Compound; Space group; Theory; Bulk modulus B [GPa]
ordered Ge1.5Si1.5N4; Cc; SevenNet-0 (machine-learned potential); 182
Na3SI; Pm-3m; WC; 20